{"formula": "silicon dioxide (SiO2)", "case": "(100)-oriented film, about 10 Å thick, with S for the outermost O", "xc": "DFT-PBEsol", "mean distance to the nearest neighbour [Å]": 1.811, "height between the outermost atoms [Å]": 11.25, "distance from a replaced site to the nearest atom of the rest of the film [Å]": 2.065}
{"formula": "WReO6", "sg": "Fm-3m", "case": "Ta incorporated on the W sublattice, 1 in 4", "xc": "PET-MAD-S 1.6 (machine-learned potential)", "substitution energy [eV]": -1.83}
{"formula": "AlIn2GaAs4", "sg": "P-42m", "xc": "DFT-PBEsol", "highest zone-centre vibration of the computed cell [cm⁻¹]": 335.3, "energy of mixing from In3GaAs4 and Al3GaAs4 in the P-43m structure [meV/atom]": 7.309}
{"formula": "rhombohedral graphite (carbon)", "sg": "R-3m", "case": "nanosheet, 2 layers", "xc": "rev-vdW-DF2", "remark": "doubtful: the k-mesh, or the interpolation on it, may be too coarse; without LO-TO splitting", "highest zone-center phonon frequency [cm-1]": 1542}
{"formula": "Sr2HfTiO6(100)", "sg": "I4/m", "case": "8.4 Å film", "xc": "PBE+U", "remark": "doubtful: it includes the strain energy of another functional's geometry", "surface energy [J/m2]": 1.20}
{"formula": "GeSb2Se4", "case": "neutral Sb vacancy (site 1 of 2) in a sheet, 28-atom cell", "xc": "rev-vdW-DF2", "remark": "doubtful", "work function [eV]": 5.59}
{"formula": "AgIn", "case": "(100)-oriented film, about 7 Å thick (on the ordered crystal's own axes), with Ga for the outermost In", "xc": "DFT-PBE", "density of states within about 0.2 eV of the Fermi level [states/eV per atom]": 0.377}
{"formula": "CdHfCl6", "sg": "R3", "xc": "PBE+D3(BJ)", "shear modulus (Hill average) [GPa]": 6.88, "Young's modulus (Hill average) [GPa]": 17.64, "elastic constant C11 [GPa]": 29.81, "elastic constant C12 [GPa]": 14.13, "elastic constant C13 [GPa]": 4.38}
{"formula": "Ti2AlC MAX phase(10-10)", "sg": "P6_3/mmc", "case": "5.3 Å film", "xc": "PET-MAD-S 1.6 (machine-learned potential)", "surface energy [J/m2]": 2.71}
{"formula": "barium yttrium tantalate (Ba2YTaO6)", "sg": "Fm-3m", "case": "(110) slab, 9.0 Å film", "xc": "HSE06@PBE", "electron affinity [eV]": 2.77}
{"formula": "Sc2In2AlN5", "sg": "Imm2", "xc": "DFT-PBEsol", "remark": "without LO-TO splitting", "highest zone-center phonon frequency [cm-1]": 650}
{"formula": "InAlS3", "sg": "R3c", "xc": "DFT-PBEsol", "elastic Debye temperature [K]": 385.7}